Simulation summary

| compound | symmetry | method | volume per atom [Å^3/atom] |
|---|---|---|---|
| Zr2Co2FeNi | C2/m | EAM (force field) | 13.7 |
| molybdenum indium gallium oxide Mo<sub>2</sub>InGaO<sub>6</sub> | Pm | optPBE-vdW | 13.7 |